| crystal | symmetry | system | functional | remark | result |
|---|---|---|---|---|---|
| wurtzite aluminium nitride | P63mc | N-site vacancy paired with S at the N position, charge -2, atom: Al with 2 N at 2.07 to 2.11 Å, 1 S at 2.34 Å and 3 Al at 2.38 to 2.66 Å, 1.4 Å from the defect | HSE06 ΔSCF on r²SCAN geometries | such values missed their lab check, which had only other elements | change in aluminum 2p binding energy from its perfect-crystal value -2.73 eV |
| amorphous Al2O3 on amorphous InGaZn4O7 | - | Al atom (bonded to 4 O at 1.69 to 1.95 Å; 3.2 Å from the defect's centre; 0.3 Å into the amorphous InGaZn4O7 from the interface) at an O vacancy (charge 0; 1.0 Å into the amorphous InGaZn4O7 from the interface) in a stack | HSE06 ΔSCF | atoms' shifts narrowly missed their lab check; one small model of the interface; includes a wider rearrangement of the stack; atoms move off their sites; the frozen core made Al's shifts 12% off in test molecules | Al 2p core-level shift (CLS) referenced to the same atom in the defect-free cell 0.41 eV |
| amorphous Al2O3 film on amorphous InGa3Zn2O8 | - | Al atom (bonded to 4 O at 1.74 to 1.78 Å; 2.2 Å from the defect's centre; 0.1 Å into the amorphous InGa3Zn2O8 from the interface) at an O vacancy (charge 0; 0.2 Å into the amorphous InGa3Zn2O8 from the interface) in a stack | HSE06 ΔSCF | atoms' shifts narrowly missed their lab check; one small model of the interface; the frozen core made Al's shifts 12% off in test molecules | Al 2p core-level shift (CLS) referenced to the same atom in the defect-free cell -0.09 eV |
| monoclinic hafnium dioxide | - | S at the O position paired with Al at the Hf position, charge +3, on the O site with 3 Hf at 2.04 to 2.14 Å, atom: Al with 5 O at 1.83 to 2.00 Å, 1 S at 2.30 Å and 2 Hf at 2.76 to 2.83 Å, part of the defect | HSE06 ΔSCF on r²SCAN geometries | such values missed their lab check, which had only other elements | Al 2p core-level binding energy shift relative to substitutional Al on the Hf site in charge state -1 0.19 eV |
| m-phase HfO2(001) contacted on both sides by Ti3AlC(001) | - | Al atom (bonded to 1 O at 1.90 Å and 5 Ti at 2.76 to 3.14 Å; 2.7 Å from the defect's centre; in the electrode's outer plane) at a Ti vacancy (in the electrode's outer plane) in a stack | r²SCAN ΔSCF | atoms' shifts narrowly missed their lab check; one small model of the interface; atoms move off their sites; the stack's own moments are left out; the frozen core made Al's shifts 12% off in test molecules | ΔEB(Al 2p) relative to the electrode-interior average without the defect 0.88 eV |
| zinc-blende ZnS | - | H interstitial defect paired with Al at the Zn position, charge 0, atom: Al with 1 H at 1.64 Å and 4 S at 2.32 to 2.56 Å, part of the defect | PBEsol ΔSCF on r²SCAN geometries | such values missed their lab check, which had only other elements | Al 2p core-level binding energy shift relative to substitutional Al on the Zn site in charge state +1 -1.04 eV |
| wurtzite GaN | P63mc | Al on Ga's site next to Al on Ga's site, charge 0, atom: Al with 4 N at 1.89 to 1.90 Å, part of the defect | PBEsol ΔSCF on r²SCAN geometries | such values missed their lab check, which had only other elements | Al 2p core-level binding energy shift relative to substitutional Al on the Ga site in charge state 0 0.03 eV |
| amorphous Al2O3 film on amorphous SiO2 | - | Al atom (bonded to 3 O at 1.68 to 1.79 Å and 1 H at 1.69 Å; bonded to the added H; 1.2 Å into the amorphous Al2O3 from the interface) at an O vacancy with added H (charge +1; 1.1 Å into the amorphous Al2O3 from the interface) in a stack | r²SCAN ΔSCF on HSE06 geometries | atoms' shifts narrowly missed their lab check; one small model of the interface; the frozen core made Al's shifts 12% off in test molecules | Al 2p core-level shift (CLS) referenced to the same atom in the defect-free cell 0.59 eV |
| hafnium zirconate (HfZrO4) | Pc | W at the Hf position paired with Al at the Hf position, polar orthorhombic phase, Hf and Zr in alternate (001) planes, charge +1, atom: Al with 6 O at 1.89 to 2.14 Å, part of the defect | HSE06 ΔSCF on r²SCAN geometries | such values missed their lab check, which had only other elements | Al 2p core-level binding energy shift relative to substitutional Al on the Hf site in charge state -1 0.08 eV |
| C-type scandium(III) oxide | - | H interstitial defect paired with Al at the Sc position, charge +1, on the Sc site with 6 O at 2.12 Å, atom: Al with 6 O at 1.88 to 2.06 Å, part of the defect | PBEsol ΔSCF on r²SCAN geometries | such values missed their lab check, which had only other elements | Al 2p core-level binding energy shift relative to substitutional Al on the Sc site in charge state 0 0.30 eV |
| C-type yttrium(III) oxide | - | H interstitial defect paired with Al at the Y position, charge +1, on the Y site with 6 O at 2.25 to 2.33 Å, atom: Al with 4 O at 1.82 to 1.84 Å, part of the defect | r²SCAN ΔSCF | such values missed their lab check, which had only other elements | Al 2p core-level binding energy shift relative to substitutional Al on the Y site in charge state 0 0.32 eV; initial-state Al 2p binding-energy shift with respect to the Al_Y defect with charge 0 0.32 eV; final-state contribution to the Al 2p core-level shift relative to Al on the Y site in charge state 0 0.00 eV |
| amorphous Al2O3 film on amorphous InGaZnO4 | - | Al atom (bonded to 4 O at 1.74 to 1.85 Å; 3.2 Å from the defect's centre; 1.0 Å into the amorphous Al2O3 from the interface) at an O vacancy with added H (charge +3; 0.4 Å into the amorphous InGaZnO4 from the interface) in a stack | r²SCAN ΔSCF on HSE06 geometries | atoms' shifts narrowly missed their lab check; one small model of the interface; includes a wider rearrangement of the stack; an unsure alignment; atoms move off their sites; the passivant doesn't stay bonded at the defect; the frozen core made Al's shifts 12% off in test molecules | Al 2p core-level shift (CLS) referenced to the same atom in the defect-free cell 1.60 eV |
| Al2O3 on As-terminated In0.5Ga0.5As(001) | - | Al atom (bonded to 1 F at 1.74 Å, 4 O at 1.91 to 2.19 Å and 1 As at 2.66 Å; bonded to the added F; 1.2 Å into the amorphous Al2O3 from the interface) at an As dangling bond (backed by one Al, one Ga and one In) with added F (charge -1; spin moment 1 μB; 0.3 Å into the In0.5Ga0.5As from the interface) in a stack | PBEsol ΔSCF on HSE06 geometries | atoms' shifts narrowly missed their lab check; one small model of the interface; the alloy is an ordered stand-in; the mean of any spin-split line; the passivant doesn't stay bonded at the defect; the defect has rebonded away from its first site; the frozen core made Al's shifts 12% off in test molecules | Al 2p chemical shift from the average binding energy in the bulk-like region of the amorphous Al2O3 in the absence of the defect -0.95 eV |
| zinc-blende aluminium arsenide | F-43m | Zn at the Al position, charge -1, atom: Al with 4 As at 2.43 to 2.47 Å, 4.0 Å from the defect | PBEsol ΔSCF on r²SCAN geometries | such values missed their lab check, which had only other elements; one k-point can split like atoms by about 0.3 eV | change in aluminum 2p binding energy from its perfect-crystal value -0.35 eV |
| amorphous Al2O3 layer on beta-Ga2O3(-201) | - | Al atom (bonded to 4 O at 1.78 to 1.91 Å and 1 Al at 2.75 Å; 1.8 Å from the defect's centre; 4.0 Å into the amorphous Al2O3 from the interface) at an O vacancy (charge 0; 2.6 Å into the amorphous Al2O3 from the interface) in a stack | PBEsol ΔSCF on HSE06 geometries | atoms' shifts narrowly missed their lab check; one small model of the interface; the glass has partly ordered; the frozen core made Al's shifts 12% off in test molecules | Al 2p core-level shift (CLS) referenced to the same atom in the defect-free cell -0.23 eV; initial-state part of the defect-induced Al 2p BE shift (same atom, with vs. without the defect) 0.22 eV; core-hole screening contribution to the Al 2p shift with respect to the same atom in the absence of the defect -0.45 eV |
| Al2O3 on (0001) Al0.25Ga0.75N | - | Al atom (bonded to 5 O at 1.77 to 2.25 Å; 3.3 Å from the defect's centre; 1.9 Å into the amorphous Al2O3 from the interface at the Ga face (0001) of Al0.25Ga0.75N) at interstitial H (charge +1; 0.7 Å into the amorphous Al2O3 from the interface at the Ga face (0001) of Al0.25Ga0.75N) in a stack | HSE06 ΔSCF | atoms' shifts narrowly missed their lab check; one small model of the interface; the glass has partly ordered; a bond of the stack has broken; the frozen core made Al's shifts 12% off in test molecules | Al 2p core-level shift (CLS) referenced to the same atom in the defect-free cell 0.28 eV |